| formula | symmetry | case | theory | remark | result |
|---|---|---|---|---|---|
| amorphous In-Ga-Zn oxide (In:Ga:Zn = 1:4:1) | - | O atom (neighbours Ga at 1.81 Å (which has 4 O), Ga at 1.84 Å (4 O), Ga at 2.27 Å (4 O); 2.72 Å from the defect) at an O vacancy holding one H (charge 0; as H on metal; the missing O was bonded to 2 Ga and 1 Zn; nearest metals Ga at 1.8 Å, Ga at 2.0 Å, Zn at 2.1 Å, Ga at 2.9 Å and Ga at 3.6 Å) | HSE06 on r2SCAN geometries | a learned potential made the glass; it may ionize in a larger cell; this form is never the stable one in HSE06 | s contribution to the local spin moment in the PAW sphere 0.015 electrons; p-orbital spin population in the atom's PAW sphere 0.032 electrons |
| gas-phase reaction InH(NMe2)2 → In(NMe2)2 + H | - | - | a collision-limit estimate on ωB97M-V//PBE0-D3(BJ) | not checked against measurements | log10 of the upper-bound first-order rate constant (s⁻¹) in the high-pressure limit at 200 °C -16.6; log10 of the upper-bound first-order rate constant (s⁻¹) in the high-pressure limit at 300 °C -10.8; log10 of the upper-bound first-order rate constant (s⁻¹) in the high-pressure limit at 400 °C -6.7 |
| a free-standing (110) film of 8 cation layers cut from monoclinic (P21/c) HfO2 | - | with 1 NH3 taken up on each face per 38 Å² cell | r2SCAN+rVV10 | not checked against measurements | layer-averaged cation Bader charge (cation layer 1 from the surface, mean of top and bottom) 2.58 e; layer-averaged cation Bader charge (cation layer 2 from the surface, mean of top and bottom) 2.64 e; layer-averaged cation Bader charge (cation layer 3 from the surface, mean of top and bottom) 2.65 e; layer-averaged cation Bader charge (cation layer 4 from the surface, mean of top and bottom) 2.65 e |
| methylated amorphous SiO<sub>2</sub> with 2.8 Si-CH<sub>3</sub>/nm² and 1.4 OH/nm² (model of SiOCH) | - | reaction O-H* + AlMe3 → O-AlMe2* + CH4 (AlMe3 = trimethylaluminium), 1.45 nm² surface unit cell, gas-phase pressure of 10 Pa | transition-state theory on rev-vdW-DF2//r2SCAN+rVV10 | this method missed its lab check on sticking probabilities; one patch of a glass that a learned potential made; the slab may have a lower form | Arrhenius activation energy of the surface reaction starting from the adsorbed state at 250 °C 0.26 eV; lg(k/s⁻¹) for the reaction starting from the adsorbed state, 250 °C 10.2; log10 of the rate constant of the reverse reaction in s⁻¹ at 250 °C -4.1; base-10 logarithm of the reactive sticking coefficient, 250 °C -0.6 |
| CuAl2 | I4/mcm | He migration by the interstitial mechanism, in the slowest direction, within the (001) plane | r2SCAN + harmonic transition-state theory | not checked against measurements; most of the impurity would be trapped at vacancies, so a measured diffusivity would be lower | log10 of the diffusion coefficient in m²/s at 100 °C -22.0; log10 of the diffusion coefficient in m²/s at 400 °C -14.9; log10 of the diffusion coefficient in m²/s at 800 °C -11.6; effective activation energy of diffusivity, −k<sub>B</sub> d(ln D)/d(1/T), at 400 °C 1.18 eV; log10 D<sub>0</sub> (D<sub>0</sub> in m²/s, T = 400 °C) -6.1 |
| BN on the Si-terminated (111) surface of CoSi<sub>2</sub> | - | - | rev-vdW-DF2 | - | shortest adsorbate-to-substrate B–Si bond distance 1.95 angstrom; shortest adsorbate-to-substrate B–Co bond distance 2.11 angstrom; shortest adsorbate-to-substrate N–Si bond distance 1.74 angstrom; shortest adsorbate-to-substrate N–Co bond distance 2.18 angstrom; boron–nitrogen bond length in the adsorbate 1.32 angstrom |
| amorphous In-Ga-Zn oxide (In:Ga:Zn = 1:1:2) | - | O atom (bonded to 1 In, 1 Ga and 1 Zn; 3.01 Å from the defect) at an O vacancy (charge 0; the missing O was bonded to 2 In and 2 Zn; nearest metals Zn at 1.7 Å, In at 2.2 Å, In at 2.6 Å, Zn at 3.0 Å and Ga at 3.1 Å) | LAK on r2SCAN geometries | such values missed their lab check; a learned potential made the glass | ¹⁷O quadrupole coupling constant (C_Q) 6.68 MHz |
| bare Si0.5Ge0.5(100), with buckled dimers (p(2×2)) | - | C atom (in C4H12NSi; bonded to 3 H and Si; one of 2 alike) of reacted SiMe2(NMe2)2 (split into C4H12NSi (on Ge and Si) and C2H6N (on Si)), coverage 0.82 per nm² | r2SCAN ΔSCF on r2SCAN+rVV10 geometries | not checked against measurements; one random arrangement of the alloy; other products may be lower | C 1s CLS (ref.: C bonded to 3 H and 1 Si in BDMADMS gas) 0.17 eV; initial-state contribution to the C 1s core-level shift relative to C bonded to 3 H and Si in gas-phase SiMe2(NMe2)2 1.78 eV; final-state contribution to the C 1s binding-energy shift relative to C bonded to 3 H and Si in gas-phase SiMe2(NMe2)2 -1.61 eV |
| dissociative electron ionisation of an isolated MoI<sub>3</sub> molecule into MoI<sub>2</sub>⁺, atomic iodine and 2 outgoing electrons | - | - | B2GP-PLYP-D3(BJ)//ωB97X-D3(BJ) | not checked against measurements; includes a large, rough spin-orbit shift | thermochemical onset at 0 K 10.73 eV |
| a-InGaZnO (In:Ga:Zn = 1:3:2) | - | O atom (bonded to 1 In and 2 Ga; 1.69 Å from the defect) at interstitial H (charge -1; as a hydroxyl; nearest metals Ga at 2.4 Å, Ga at 2.5 Å, Ga at 2.5 Å, Ga at 2.7 Å and In at 3.3 Å) | r²SCAN | not checked against measurements; a learned potential made the glass; it may ionize in a larger cell; metals trap two of the electrons, and in HSE06 such forms are almost never as stable as charge +1; without the cell's charged background, about 0.2 eV higher per unit of positive charge; with the core hole its sign may differ | initial-state contribution to the O 1s binding energy shift from the average over O atoms in the defect-free film 0.40 eV; O 1s binding energy shift in the initial-state approximation, relative to the same atom without the defect 0.27 eV |
| originally adsorbate-free diamond(100) with rows of non-buckled dimers in 2×1 order, with 11.9 H nm⁻² added by adsorption | - | removal of one surface atom as CH2(g), cell area 1.01 nm² | RPBE//r2SCAN+rVV10 | not checked against measurements; an upper bound; r2SCAN+rVV10's magnetism here may be an artefact | removal energy at the easiest site found, with any ligands taken from the surface 9.36 eV |
| cobalt–lutetium neutral-atom pair in isolation | - | head-on approach along the lowest potential curve found, at the stated c.m. energy | scalar-relativistic r2SCAN | not checked against measurements; r2SCAN's free Co atom has a configuration that isn't the lowest in CCSD(T) | classical turning point at 1 eV 1.612 angstrom; classical turning point at 3 eV 1.544 angstrom; classical turning point at 10 eV 1.414 angstrom; classical turning point at 30 eV 1.248 angstrom; classical turning point at 100 eV 1.033 angstrom |
| zirconium | P6<sub>3</sub>/mmc | Sb substituting for Zr at the I2 intrinsic stacking fault on (0001) | PBEsol on r2SCAN geometries | not checked against measurements | E<sub>seg</sub> at the site nearest the fault plane, negative for binding -0.336 eV |
| product complex of the gas-phase reaction Ti(N(CH3)2)4 + C6H5OH → Ti(OC6H5)(N(CH3)2)3 + HN(CH3)2 | - | singlet; second reactant: a molecular model of a phenolic hydroxyl; surface modeled: an oxidised carbon mask, or a resist | PBE0-D3(BJ)//ωB97X-D3(BJ) | not checked against measurements | relative enthalpy at 298 K (vs. separated reactants) -111.3 kJ/mol |
| alpha-Al2O3 | R-3c | C on Al's site next to interstitial H, charge 0, C3 symmetry, local vibrational mode: the 4th highest of 4, 2-fold degenerate | r²SCAN | - | fractional contribution of the defect's carbon atom to the kinetic energy of the mode 0.60; kinetic energy distribution (KED) fraction for the more strongly contributing of 2 O atoms located 1.45 Å from the defect C 0.06; proportion of the vibrational mode's kinetic energy carried by an O neighbour 1.45 Å away from the C of the defect (lesser share of 2 such neighbours) 0.06; fractional contribution to the kinetic energy of the mode from one oxygen atom located 1.44 Å from the defect carbon 0.06 |
| low-density amorphous InGaZnO<sub>4</sub> (4.75 g/cm³) | - | O atom (bonded to 1 In and 2 Ga at 1.86 to 2.12 Å), no defects, quench #1 | HSE06 on r2SCAN geometries | such values missed their lab check; a learned potential made the glass | ¹⁷O quadrupole coupling constant (C_Q) 5.26 MHz |
| dissociation of adsorbed SiClI into SiI* and Cl* on Si-terminated NbSi<sub>2</sub>(10-12) | - | - | rev-vdW-DF2 | this method missed its lab check | E<sub>TS</sub> − E<sub>IS</sub>, with the adsorbed reactant as initial state 0.35 eV |
| La-Ta co-doped m-HfO<sub>2</sub> (P21/c), 12.5 cat% La and 12.5 cat% Ta | - | fully relaxed Hf<sub>24</sub>La<sub>4</sub>Ta<sub>4</sub>O<sub>64</sub> supercell, one special quasi-random structure | HSE06 on r2SCAN+rVV10 geometries | not checked against measurements; the polar phase is strongly distorted | highest occupied level relative to that of the polar Pca2_1 phase, aligned at the anions 0.12 eV; ΔE<sub>CBM</sub> vs polar Pca21 phase (anion alignment) -0.32 eV |
| Fe_Ti–V_O defect complex at the 180° (100) domain wall in tetragonal PbTiO<sub>3</sub> | - | with a and b clamped to SrTiO3, charge +1, defect at (0.5, 0.5, 0.5) and (0.5, 0.5, 0) of the non-polar parent's cell, one defect per 65 Å² of wall | LDA on r2SCAN+rVV10 geometries | not checked against measurements; the defect partly reverses its neighbours; uncorrected for its images' field, which can attract the wall | defect–wall interaction energy, with attraction counted as positive 0.190 eV; magnitude of the defect energy difference between the two domains 0.104 eV |
| Mg-Zr co-doped wurtzite GaN with 4.17% Mg and 4.17% Zr on the cation sites | - | cell relaxed to zero stress, single Ga<sub>44</sub>Mg<sub>2</sub>Zr<sub>2</sub>N<sub>48</sub> SQS, all units switched together via the layered hexagonal phase | r2SCAN+rVV10 | this method missed its lab check; real films switch at far lower fields | E<sub>c</sub> (intrinsic, max. path slope, forward) 36.1 MV/cm; E<sub>c</sub> (intrinsic, max. path slope, backward) 35.2 MV/cm |
| NH<sub>2</sub> adsorbed on the bare (110) facet of W | - | associative (non-dissociative) adsorption at 0.88 nm⁻² | RPBE | the same calculation in r2SCAN+rVV10 missed its lab check; at best metastable, as a reacted form is lower in r2SCAN+rVV10 | adsorption energy, negative when adsorption is favourable -3.35 eV |
| iridium | Fm-3m | suspended (100)-oriented film, 1.16 nm in thickness,, conduction along [001] at 300 K, 6 atomic planes thick | PBEsol on rescaled r2SCAN geometries | not checked against measurements | ballistic-limit G/W 26.2 G₀/nm; area-specific ballistic conductance G<sub>bal</sub>/A 1.77 ×10¹⁵ S/m²; ballistic conductance per unit area relative to bulk 0.858; σ/σ<sub>bulk</sub> (same constant τ) 0.682 |
| surface step CH<sub>2</sub>CHCHCH<sub>2</sub>* + O* → CH<sub>2</sub>CHCCH<sub>2</sub>* + OH* on the (10-15) face of ruthenium | - | - | rev-vdW-DF2 | - | length of the breaking C-H bond in the transition state 1.42 angstrom; TS H···O distance (bond formation) 1.21 angstrom; magnitude of the imaginary vibrational wavenumber at the saddle point, slab kept rigid 1348 cm-1; net charge on the adsorbate at the saddle point (Bader partitioning) -1.25 e; change in forward activation energy on including zero-point energy -0.21 eV |
| rhodium aluminide | Pm-3m | suspended (110)-oriented film, 0.84 nm in thickness,, conduction along [1-10] at 300 K, 4 atomic planes thick | PBEsol on rescaled r2SCAN geometries | not checked against measurements | width-normalised ballistic conductance for a chemical potential shift of -0.2 eV 5.20 G₀/nm; width-normalised ballistic conductance for a chemical potential shift of -0.1 eV 4.92 G₀/nm; width-normalised ballistic conductance for a chemical potential shift of +0.1 eV 4.98 G₀/nm; width-normalised ballistic conductance for a chemical potential shift of +0.2 eV 5.72 G₀/nm |